Simulation summary

MACE-MPA-0 (machine-learned potential) gives Sr3ZnCuO5 (Imm2) a volume of 15 Å³/atom.
PBEsol gives AlGa3P2Bi2 (C2) a volume of 25 Å³/atom.
PBEsol gives C54-TiSi2 a resistivity at 300 K of 11 μΩ cm. Experiment gives it a resistivity of 18 μΩ cm (C54).
PET-MAD-S 1.6 (machine-learned potential) gives CaMgZnAl (F-43m) a lowest optical phonon at the zone centre (negative if imaginary) of 99.95 cm⁻¹.
r²SCAN gives B5N2P2As (I-4m2) (external pressure of 5 GPa) a computed band gap of 0.4 eV.
MACE-MPA-0 (machine-learned potential) predicts that SnLaMg (P4/nmm) has a shear modulus (Hill average) of 21.70 GPa, a Young's modulus (Hill average) of 57.07 GPa, an elastic constant C11 of 85.87 GPa, an elastic constant C12 of 32.52 GPa, an elastic constant C13 of 38.67 GPa and an elastic constant C33 of 71.21 GPa.
SOGGA gives Na2GeN2 (I4/mmm) ((100) biaxial strain, ε = +1.5%) (remark: without LO-TO splitting) a highest zone-center phonon of 942 cm-1.
r2SCAN+D3(BJ) gives ZrCl4 (I-42m) a computed smallest direct gap of 4.826 eV.
r²SCAN gives SrLiP (P-6m2) ((11-20) biaxial strain, ε = -1.2%) an energy relative to the unstrained cell of 2.259 meV/atom and a mean in-plane stress, positive in tension of -1.378 GPa.
PBEsol gives CuCo3Ca2 (R-3m) (at the lattice parameters of Ca2Co3Au) a computed band gap of 0.0 eV.
PBEsol gives SbAsN6 (R3) (remark: doubtful) a mean electronic relative permittivity of 10.63 and a long-wavelength refractive index (mean over directions) of 3.261.
PBEsol gives Al2In2N2PAs (Pmm2) (+2% biaxial strain in the (100) plane) a density of states within about 0.2 eV of the Fermi level of 0.207 states/eV per atom, an energy relative to the unstrained cell of 5.713 meV/atom and a mean in-plane stress, positive in tension of 2.713 GPa.
PET-OMAD-S (machine-learned potential) gives PbPdTi (F-43m) a longitudinal speed of sound in a polycrystal of 4.058 km/s, a transverse speed of sound in a polycrystal of 1.995 km/s and an elastic Debye temperature of 244.9 K.
r²SCAN predicts that Fe3CrZr2 (R-3m) (remark: not the ground state; doubtful) has a density of states within about 0.2 eV of the Fermi level of 0.945 states/eV per atom, a spin polarisation near the Fermi level of -0.72 % and a largest spin moment on one atom of 2.505 μB.
HSE06 predicts that CuNaBa4O6 (C2/m) has a computed band gap of 2.5 eV.
PBEsol gives InPd2F8 (C2/m) (uniaxial ε_[010] = +1%, ε_⊥ = 0) a density of states within about 0.4 eV of the Fermi level of 0.269 states/eV per atom, an energy relative to the unstrained cell of 0.516 meV/atom and a uniaxial stress, positive in tension of 1.354 GPa.